Task: estimate the DFT-r2SCAN result for S on Si's site near the interface of SiO2 on Si(001) (model 3) (3.7 Å into the Si from interface 1) (remark: one site in one model; shallow levels aren't counted).
Answer: equilibrium charge state at EF = E_VBM of Si 1 e and q at EF = E_CBM of Si 0.00 e

Q: What does DFT-r2SCAN give for an O vacancy near the interface of ZrO2/SiO2 on Si(001) (4.7 Å into the amorphous ZrO2 from interface 3, the second interface of SiO2 with ZrO2, at a site bonded to 3 Zr) (remark: one site in one model; shallow levels aren't counted)?
A: The equilibrium charge state at EF = E_VBM of Si is 1 e and the q at EF = E_CBM of Si is 0.00 e.